First-principles data

Formula  Space group  Functional  Remark  Energy of mixing from Ba2GeSe2Te2 and Ba2GeSe2S2 in the P21/m structure [meV/atom]
Ba2GeSSe2Te  Pm  MACE-MPA-0 (machine-learned potential)  doubtful: the cell and its end members may not have kept one structure  12.59